{"compound": "InGa2Al3N6", "space_group": "Cm, monoclinic", "system": "neutral In antisite on the Al site (In_Al) (site 3 of 3), 36-atom cell", "method": "DFT-PBE", "average outward displacement of the defect's nearest neighbors [Å]": 0.206, "maximum host-atom displacement [Å]": 0.229}
{"compound": "ordered Zr0.25Ti0.75N", "space_group": "Pm-3m, cubic", "system": "neutral Zr vacancy defect (Vac_Zr), 32-atom cell", "method": "DFT-r2SCAN", "average outward displacement of the defect's nearest neighbors [Å]": -0.017, "maximum host-atom displacement [Å]": 0.121}
{"compound": "SnGe2Si3N8", "space_group": "Pm, monoclinic", "system": "neutral N vacancy defect (Vac_N) (site 8 of 8), 28-atom cell", "method": "DFT-PBE", "average outward displacement of the defect's nearest neighbors [Å]": 0.017, "maximum host-atom displacement [Å]": 0.043}
{"compound": "TiRuO4", "space_group": "P-421m", "system": "neutral Ti vacancy, 24-atom cell", "method": "DFT-r2SCAN", "average outward displacement of the defect's nearest neighbors [Å]": 0.164, "maximum host-atom displacement [Å]": 0.251}
{"compound": "Th2SbN2", "space_group": "I4/mmm, tetragonal", "system": "neutral Sb vacancy defect (Vac_Sb), under -2% of biaxial strain in the (001) plane, 25-atom cell", "method": "DFT-PBEsol", "average outward displacement of the defect's nearest neighbors [Å]": -0.025, "maximum host-atom displacement [Å]": 0.109}
{"compound": "AlCu", "space_group": "R-3m, rhombohedral", "system": "neutral Cu antisite on the Al site (Cu_Al), 32-atom cell", "method": "DFT-PBE", "average outward displacement of the defect's nearest neighbors [Å]": -0.021, "maximum host-atom displacement [Å]": 0.056}
{"compound": "Zn6SSe5", "space_group": "P3m1, trigonal", "system": "neutral Se vacancy defect (Vac_Se) (site 1 of 5), 48-atom cell", "method": "DFT-PBEsol", "average outward displacement of the defect's nearest neighbors [Å]": -0.275, "maximum host-atom displacement [Å]": 0.696}
{"compound": "Ga6PAs3Sb2", "space_group": "Pmm2", "system": "neutral Ga vacancy (site 5 of 6), 24-atom cell", "method": "DFT-PBE", "average outward displacement of the defect's nearest neighbors [Å]": -0.371, "maximum host-atom displacement [Å]": 1.020}
{"compound": "Sc2InAl2N5", "space_group": "R3m, rhombohedral", "system": "neutral In vacancy defect (Vac_In), 40-atom cell", "method": "DFT-PBEsol", "average outward displacement of the defect's nearest neighbors [Å]": 0.079, "maximum host-atom displacement [Å]": 0.114}
{"compound": "tetragonal CuMnAs", "system": "neutral Mn vacancy defect (Vac_Mn), 24-atom cell", "method": "DFT-PBE", "average outward displacement of the defect's nearest neighbors [Å]": -0.025, "maximum host-atom displacement [Å]": 0.204}